{"compound": "LiTbMgCd4", "space_group": "I-4m2", "method": "r2SCAN", "mass per unit volume [g/cc]": 7.09, "formation energy with respect to competing phases [meV/atom]": 20, "total DOS at the Fermi energy [per eV per atom]": 0.33}